Simulation summary

Task: estimate the PBEsol result for a neutral O vacancy (V_O) (next to 1 Ga and 3 In) in AlGaIn2O6 (P-6m2) (30-atom cell, μ_i = μ_i(pure element)).
Answer: formation energy E_f 4.5 eV